DFT results

With hybrid DFT (HSE06), we obtain for trigonal F1 Li2 O2 Sc1 (P-3m1) a calculated bandgap energy of 5.99 eV.

With DFT (r2SCAN), we obtain for monoclinic Bi2 O5 Ti1 (Cm) (spin-unpolarized) a calculated bandgap energy of 2.99 eV.

Calculations on trigonal Al1 Si1 Te1 Y1 (P-3m1) with r2SCAN+rVV10 yield a calculated bandgap energy of 0.00 eV.

Calculations on monoclinic Be1 O3 Sr1 Zn1 (Cc) with DFT (r2SCAN) yield a calculated bandgap energy of 3.79 eV.